Simulation summary

The reaction N-H* + SiCl4 → N-SiCl3* + HCl (first ligand exchange) on TiN(111), with a full layer of NH in the places of the next N (0.93 nm² simulation cell) was studied in RPBE//r2SCAN+rVV10 (remark: r2SCAN+rVV10 missed its lab check on barriers; a higher saddle may lie on the way), where its activation energy with respect to the adsorbed reactant equals 2.02 eV, its TS energy vs. separated reactants equals 2.24 eV, its activation energy of the reverse reaction starting from the adsorbed products equals 1.91 eV and its overall activation energy, largest rise from any state to a later one, with desorption included equals 2.24 eV.